Simulation summary

Compound; Symmetry; Method; Density [g/cm^3]; Energy relative to competing phases [meV/atom]; E_coh [eV/atom]
Mg7W3Mo3(OH)2N12; No. 156; r2SCAN+rVV10; 7.53; 44; 5.52